1. bare GaAs(110), surface As atom (bonded to 3 Ga, and to B of the adsorbate; 0.3 Å below the adsorbate-free surface's top heavy atom) beside intact adsorbed BCl3, coverage 0.74 per nm²: r²SCAN ΔSCF on r²SCAN+rVV10 geometries (remark: its lab check passed, but had no case like this) As 3d5/2 BE shift from the substrate signal 0.48 eV, initial-state part of BE(As 3d5/2) − BE(substrate As 3d5/2) 0.28 eV, final-state component of the As 3d5/2 CLS (referenced to the substrate line) 0.20 eV